First-principles data

r²SCAN+rVV10 run on trigonal ZrTe2(0001) deposited on rhombohedral KYS2(0001) (remark: this method failed a lab check: work of separation) finished: work of separation = 0.356 J/m²
r²SCAN+rVV10 run on cubic CaO(100) deposited on cubic ZnTe(110) finished: work of separation = 0.365 J/m², shortest distance across = 1.98 Å, interface dipole = -1.89 eV
r²SCAN+rVV10 run on Pm-3m MgAg(110) on Pm-3m FeCo(110) finished: work of separation = 2.88 J/m², shortest distance across = 2.68 Å, contact potential = -0.843 eV
r²SCAN+rVV10 run on body-centered cubic Li(100) deposited on cubic YSb(100) finished: work of separation = 1.06 J/m², shortest distance across = 2.67 Å, contact potential = -1.02 eV
r²SCAN+rVV10 run on triclinic In4Sn3O12(100) deposited on rhombohedral CaCO3(21-34) finished: work of separation = 1.35 J/m², shortest distance across = 2.21 Å, interface dipole = 0.570 eV
r²SCAN+rVV10 run on cubic TiC(100) deposited on cubic antiperovskite Ca3PN(100), fit 2 (remark: this method failed a lab check: work of separation) finished: work of separation = 1.23 J/m²
r²SCAN+rVV10 run on cubic SrTiO3(110) deposited on cubic ZrOS(110) finished: work of separation = 1.67 J/m², shortest distance across = 2.05 Å, interface dipole = -1.74 eV
r²SCAN+rVV10 run on I-42d SiO2(001) on Ia-3 Pr2O3(100) finished: work of separation = 2.21 J/m², shortest distance across = 1.58 Å, interface dipole = 3.54 eV
r²SCAN+rVV10 run on cubic AuZn(100) deposited on rhombohedral Sb2Te2Se(0001) (remark: this method failed a lab check: work of separation) finished: work of separation = 0.640 J/m²
r²SCAN+rVV10 run on cubic MgSe(100) deposited on hexagonal WSe2(0001) finished: work of separation = 0.305 J/m², shortest distance across = 3.64 Å, interface dipole = -0.134 eV
r²SCAN+rVV10 run on cubic PbSe(111) deposited on rhombohedral GeSb2Te4(0001) finished: work of separation = 0.354 J/m², shortest distance across = 3.46 Å, interface dipole = -0.217 eV
r²SCAN+rVV10 run on tetragonal TaRu(111) deposited on orthorhombic MoP2(111) finished: work of separation = 4.09 J/m², shortest distance across = 2.29 Å, contact potential = -0.274 eV
r²SCAN+rVV10 run on NiAl(110) on Ti-terminated orthorhombic perovskite-structured CaTiO3(010) (remark: this method failed a lab check: a work of adhesion's change between two substrates) finished: work of separation = 1.22 J/m², work of adhesion (at most twice the metal's surface energy) = 1.22 J/m², contact angle = 113 degrees
r²SCAN+rVV10 run on hexagonal Sm(0001) deposited on monoclinic Cu6Sn5(110) finished: work of separation = 2.66 J/m², shortest distance across = 2.75 Å, contact potential = -1.08 eV
r²SCAN+rVV10 run on face-centered cubic Pd(100) deposited on orthorhombic perovskite SrNbO3(010) finished: work of separation = 2.88 J/m², shortest distance across = 2.25 Å, contact potential = 3.12 eV
r²SCAN+rVV10 run on fcc Cu(100) deposited on orthorhombic RbO(011) (remark: this method failed a lab check: work of separation) finished: work of separation = 0.470 J/m²
r²SCAN+rVV10 run on trigonal CaZn2As2(0001) deposited on trigonal SrZn2As2(0001) finished: work of separation = 1.33 J/m², shortest distance across = 2.57 Å, interface dipole = 0.0245 eV
r²SCAN+rVV10 run on hexagonal ZnO(10-10) deposited on orthorhombic CaSO4(001) finished: work of separation = 0.605 J/m², shortest distance across = 2.05 Å, interface dipole = 0.324 eV
r²SCAN+rVV10 run on Cu(111) on Al-terminated 312 MAX-structured Ti3AlC2(0001) finished: work of separation = 3.31 J/m², work of adhesion (at most twice the metal's surface energy) = 3.31 J/m², contact angle = 38.4 degrees, spacing = 2.09 Å
r²SCAN+rVV10 run on Pnma Sb2Se3(100) on F-43m InP(110) finished: work of separation = 0.343 J/m², shortest distance across = 2.82 Å, interface dipole = -0.744 eV
r²SCAN+rVV10 run on Fd-3m LiZn(100) on Pbam PbZrO3(001) (remark: this method failed a lab check: work of separation) finished: work of separation = 1.23 J/m²
r²SCAN+rVV10 run on Im-3m Nb(100) on R-3m Ba3Nb2O8(01-12) (remark: this method failed a lab check: work of separation) finished: work of separation = 1.47 J/m²
r²SCAN+rVV10 run on I-43m Li3NbO4(100) on C2/m Ga2O3(100) finished: work of separation = 1.70 J/m², shortest distance across = 1.96 Å, interface dipole = -1.02 eV
r²SCAN+rVV10 run on rhombohedral LaCuO2(01-12) deposited on hexagonal WS2(0001) finished: work of separation = 0.427 J/m², shortest distance across = 2.98 Å, interface dipole = -0.313 eV
r²SCAN+rVV10 run on Ir(111) on CdF2(110) (fluorite structure) (remark: this method failed a lab check: a work of adhesion's change between two substrates) finished: work of separation = 1.09 J/m², work of adhesion (at most twice the metal's surface energy) = 1.09 J/m², contact angle = 129 degrees
r²SCAN+rVV10 run on P4/nmm AcOBr(001) on I-42m Cu2HgSiTe4(001) finished: work of separation = 0.387 J/m², shortest distance across = 2.68 Å, interface dipole = -0.0416 eV
r²SCAN+rVV10 run on cubic GaAs(110) deposited on B1 LuN(100) finished: work of separation = 0.502 J/m², shortest distance across = 3.00 Å, interface dipole = 0.400 eV
r²SCAN+rVV10 run on monoclinic Ni3Sn4(100) deposited on hexagonal Ta2GaC(0001) finished: work of separation = 4.01 J/m², shortest distance across = 2.50 Å, contact potential = -0.675 eV
r²SCAN+rVV10 run on rhombohedral CuAlO2(11-20) deposited on thortveitite-type In2Si2O7(110) finished: work of separation = 1.11 J/m², shortest distance across = 1.86 Å, interface dipole = -0.374 eV
r²SCAN+rVV10 run on cubic CdTe(110) deposited on orthorhombic La3TaO7(001) finished: work of separation = 0.462 J/m², shortest distance across = 2.16 Å, interface dipole = 1.34 eV
r²SCAN+rVV10 run on body-centered cubic Li(110) deposited on CrSi2-type TaGe2(0001), fit 3 finished: work of separation = 2.01 J/m², shortest distance across = 2.52 Å, contact potential = -1.20 eV
r²SCAN+rVV10 run on P63/mmc Nd(0001) on Im-3m Ta(110) finished: work of separation = 2.92 J/m², shortest distance across = 2.95 Å, contact potential = -1.64 eV